Calculated properties

BN [F$\bar{4}$3m, #216], Mg$_\text{B}$-Si$_\text{B}$ pair, charge +1, spin 1/2, about Cs symmetry, nucleus: Mg with 4 N at 1.82 to 1.85 Å, part of the defect, 1.84 Å from the atom with the most spin
functional: PBEsol on HSE06 geometries
remark: the isotropic part lacks core polarization
isotropic hyperfine constant a(²⁵Mg): 2.45 MHz
²⁵Mg axial hyperfine parameter b (A∥ = a + 2b): -2.82 MHz

rocksalt MgO, Ga$_\text{Mg}$-Vac$_\text{Mg}$ pair, charge +1, spin 1, about C2v symmetry, nucleus: Mg with 6 O at 2.01 to 2.23 Å, 2.23 Å from the atom with the most spin, mean of 2 alike
functional: PBEsol on HSE06 geometries
remark: the isotropic part lacks core polarization
isotropic hyperfine constant a(²⁵Mg): 1.41 MHz
²⁵Mg axial hyperfine parameter b (A∥ = a + 2b): -0.26 MHz